Calculated properties

| compound | space group | system | method | remark | result |
|---|---|---|---|---|---|
| rutile SnO2 | P42/mnm | Tc on Sn's site, charge +2, spin 1/2, about D2h symmetry | HSE | - | summed spin population Σρ(O) 0.11 electrons; summed spin population Σρ(Sn) 0.05 electrons; summed spin population Σρ(Tc) 0.84 electrons |
| CH3C(CH2)CH2* → CH3C(CH)CH2* + H* step on a η2-CuAl(001) slab with Al/Cu termination, Miller indices referred to axes b < c < a | - | - | RPBE//rev-vdW-DF2 | - | transition-state energy relative to the adsorbed reactant 1.36 eV |
| single Ir atom adsorbed on Au(111) | - | - | r2SCAN+rVV10 | this method missed its lab check on metal adatoms; functionals disagree on its spin | adatom adsorption energy, E_ads = E(slab+atom) − E(slab) − E(atom) -3.656 eV |
| bare (110)-oriented molybdenum surface | - | O atom (bonded to C) of intact adsorbed Co(CO)3(NO), surface concentration Γ = 0.89 nm⁻² | r2SCAN on r2SCAN+rVV10 geometries | - | Bader charge on O in the ground state -1.13 e |
| Ru1 Ti1 | Pm-3m, #221 | Pd diffusion via vacancies, replacing ruthenium, with a ruthenium-site vacancy as its partner | r²SCAN | this method missed its lab check; an upper bound | extrinsic diffusion activation energy (fixed vacancy concentration) 3.94 eV |
| (110)-oriented α-PdCl2 | - | reaction Pd(CF3COO)2* → Pd vacancy + Pd(CF3COO)2(g) at a top Pd atom (originally bonded to 4 Cl), surface area of 1.55 nm² per cell | HSE06-D3(BJ)//r2SCAN+rVV10 | not checked against measurements | desorption energy of the etching product 3.90 eV |
| amorphous GeO2 | - | reaction Ge-O + HBr → Ge-Br + H-O of one molecule with one Ge-O bond, at one 1.74 Å bond picked for a low transition state, with the attacked Ge bonded to 4 O, and the leaving O to 2 Ge at an angle of 131° to the bond | PBE0-D3(BJ) on r2SCAN+rVV10 geometries | the same calculation in r2SCAN+rVV10 missed its lab check on reaction energies; a learned potential made the glass; the attacked bond doesn't fully break | E(product) − E(empty glass) − E(free molecule) -0.28 eV |
| ferroelectric orthorhombic (Pca2_1) Hf0.5Zr0.5O2(111) sandwiched between short-circuited Ir(111) electrodes | - | 6 cation planes thick, ordered alloy, fcc Ir strained to fit the film, abrupt single-domain model, polarization counted from cubic fluorite, polarized from bottom to top, with one O vacancy just above cation plane 1 from the bottom (by its place in the cubic fluorite), on a site that is fourfold in the bulk, one per 45 Å², neutral cell | r2SCAN+rVV10 | not checked against measurements | distance between the vacant site and its nearest Zr neighbour in the relaxed structure 2.19 Å; distance between the vacant site and its nearest O neighbour in the relaxed structure 2.00 Å; distance between the vacant site and its nearest Hf neighbour in the relaxed structure 2.29 Å |
| Rh(CH2CHCH2)(CO)2(ads) → Rh(CH2CHCH)(CO)2(ads) + H(ads) on Rh(211) at an O precoverage of 7.5 nm⁻² | - | in-plane cell area 1.07 nm² | optB88-vdW//rev-vdW-DF2 | the same calculation in rev-vdW-DF2 missed its lab check on clean surfaces' barriers; the layer rearranges into a higher form than its reference, and a lower one may exist | transition-state energy relative to the adsorbed reactant 0.63 eV; apparent activation barrier, referenced to the gas-phase reactant -1.67 eV |
| Hf1 O4 Zr1 | Pc, #7 | vacancy–Sc defect pair (VO–ScHf), on the O sublattice with 2 Hf and 1 Zr neighbours, average bond length 2.11 Å, total magnetization 1 μB for q = -2 and 0 μB for q = -3, in a metastable structure at q = -2 | r2SCAN + one-dimensional multiphonon theory with HSE06 coupling | the pair isn't bound at some charges; depends on where the coupling is taken; such values missed their lab check badly, and real capture can be far faster | direct multiphonon electron capture cross-section at 300 K, charge state -2 3.9e-20 cm² |
| polar orthorhombic (Pca21) Hf0.5Zr0.5O2 with Ca on 6.25% of the cation sites and compensating vacancies on 3.12% of the O sites | - | (111) film at -2% biaxial strain, one quasi-random Hf15Zr15Ca2O62 cell, uniform polarization reversal with oxygen crossing the cation planes, through Pbcm | r2SCAN+rVV10 | this method missed its lab check; real films switch at far lower fields | intrinsic coercive field from max. dE/dP along the path, forward switching 16.0 MV/cm; Ec,int from the path's maximum slope, backward direction 17.9 MV/cm |
| hydroxylated MgO(111) (13.1 bridging OH/nm²) | - | Cl atom (in Cl3Ti; bonded to Ti; accepting an H bond from O; Cl-Ti 2.29 Å; one of 2 alike) of the adsorbed product of the step O-H* + TiCl4 → O-TiCl3* + HCl, surface concentration Γ = 1.09 nm⁻² | r2SCAN+rVV10 | the product may have lower forms | H···A distance as acceptor A in O–H···A 2.21 Å; perpendicular height above the outermost heavy atom of the adsorbate-free substrate 2.7 Å |
| Al1 N1 | - | H–Li defect pair (H_{i}–Li_{Al}), charge 0, spin 1/2, about Cs symmetry, nucleus: Al with 4 N at 1.87 to 1.93 Å and 1 Li at 2.62 Å, 1.93 Å from the atom with the most spin | HSE | the isotropic part lacks core polarization | isotropic ²⁷Al HFCC -23.2 MHz; ²⁷Al anisotropic hyperfine constant b (A∥ = a + 2b) 1.61 MHz |
| fluorinated wurtzite ZnO(10-10) with 11.9 F/nm² | - | ligand transfer F* + Al(CH3)2(OCH3) → OCH3* + AlF(CH3)2, which hands OCH3 to a top Zn atom (originally bonded to 4 F and 1 O), surface area of 1.34 nm² per cell | r2SCAN+rVV10 | other bonds change too; the surface is metastable, as it has a lower form | zero-point vibrational energy correction to the overall reaction energy, separated reactants to separated products -0.01 eV |
| reaction Cu(P(CH3)3)(acac)* → Cu(P(CH3)3)* + acac* on Al-terminated θ-CuAl2(001) precovered with 21.9 Cu per nm² | - | 1.83 nm² cell, acac: acetylacetonate | r2SCAN+rVV10//rev-vdW-DF2 | the same calculation in rev-vdW-DF2 missed its lab check on clean surfaces' barriers; the saddle has no imaginary mode on a rigid slab; the surface itself rearranges; counts from the reactant's rearranged layer; the layer is metastable | apparent activation barrier, referenced to the gas-phase reactant -3.25 eV |
| H2O2 on anatase TiO2(101) with a fluorinated surface of 5.2 terminal F and 5.2 bridging F per nm² | - | coverage 0.86 × 10¹⁴ cm⁻², molecular state | HSE06-D3//r2SCAN+rVV10 | not checked against measurements | E_slab+ads − E_slab − E_ads,free -0.23 eV |
| gas-phase reaction Hf(vinyl)(OMe)3 → Hf(OMe)3 + vinyl | - | - | PBE0-D3(BJ) | not checked against measurements | reaction entropy at a temperature of 298 K and a pressure of 1 bar 180 J/(mol K) |
| gaseous SiMe(NMe2)3 | - | name: tris(dimethylamino)(methyl)silane | binary-encounter-Bethe (BEB) theory on G0W0 levels//ωB97X-D3(BJ) | not checked against measurements | Maxwellian-averaged ionization rate coefficient at an electron temperature of 2 eV 1.1e-15 m³/s; Maxwellian-averaged ionization rate coefficient at an electron temperature of 3 eV 7.6e-15 m³/s; Maxwellian-averaged ionization rate coefficient at an electron temperature of 5 eV 4.5e-14 m³/s; Maxwellian-averaged ionization rate coefficient at an electron temperature of 10 eV 2.3e-13 m³/s |
| amorphous In-Ga-Zn-O (In:Ga:Zn = 2:3:1) | - | Ga atom (bonded to 5 O at 1.84 to 2.31 Å), quenched structure 8, no defects | r²SCAN | such values missed their lab check; a learned potential made the glass | ⁷¹Ga quadrupolar coupling constant C_Q -11.7 MHz; electric field gradient asymmetry parameter 0.58 |
| gas-phase silylation Ru(C2H5)Cp(CO)2 + SiH2Cl2 → Ru(SiHCl2)Cp(CO)2 + C2H6 | - | - | ωB97X-D3(BJ) | - | distance between the newly bonded Ru and Si atoms in the first product 2.31 Å; Mayer bond order of the new Ru-Si bond in the first product 0.92; Hirshfeld partial charge on the Ru atom of the first product 0.25 e; H-C distance (new bond, second product) 1.10 Å; H–C Mayer bond order in the second product (new bond) 0.98 |
| acid dissociation [Fe(C6H4O2)(H2O)4] ⇌ [Fe(C6H4O2)(OH)(H2O)2]⁻ + H2O + H⁺ in aqueous solution | - | ligand, in any protonation state: catecholate | PBE0-D3(BJ)/SMD//B3LYP-D4 with no outer waters and a literature proton hydration energy | the same calculation in ωB97M-V/SMD missed its lab check; the method's mean absolute error on like measurements is 4.1 log units | acid dissociation constant (pKa) at 25 °C 12.0 |
| bare tetragonal SrTiO3(001), SrO-ended | - | ordered monolayer of the amine C6H7N (R-NH2 → RNH2*, R = phenyl), surface density 4.95 molecules per nm², 3 in each cell | rev-vdW-DF2 | not checked against measurements; protons moved, so the layer isn't quite the equation's product | per-molecule reaction energy ΔEr (from the uncoated surface and gaseous reactant, ΔEr < 0 favorable) -0.99 eV; energy change per unit area on reaction of the gas with the uncoated surface (negative if energy is released) -4.9 eV/nm² |
| second intermediate in the aqueous cleavage of the Si-O bond of Si(OH)F2-OH by H3PO4 with H3O⁺ | - | 3 further explicit waters, etchant at 1 mol/L, its parts already together, associative path; at this point: adduct | B3LYP-D4/C-PCM | - | silicon–oxygen separation along the bond to the leaving group 1.864 Å |
| monoclinic HfO2 | - | Si–Sc defect pair (SiHf–ScHf), global-minimum configuration found for each charge state | DD-r2SCAN | not checked against measurements | (−/2−) CTL above the VBM 5.31 eV; pressure coefficient of ε(-1/-2) − EV 31 meV/GPa; pressure coefficient of the depth of the (-1/-2) charge transition level below the conduction band edge -23 meV/GPa |